GGA-PBEsol predicts that Au6InSb (Pmm2, orthorhombic) (remark: doubtful: the cell and its end members may not have kept one structure) has an excess enthalpy over a mechanical mixture of Pmmn Au3In and Pmmn Au3Sb of -1.712 meV/atom.

HSE06 hybrid DFT gives Au12InSb3 (Fmm2, orthorhombic) (remark: doubtful: it includes the strain energy of another functional's geometry) an excess enthalpy over a mechanical mixture of Pmmn Au3In and Pmmn Au3Sb of -6.391 meV/atom.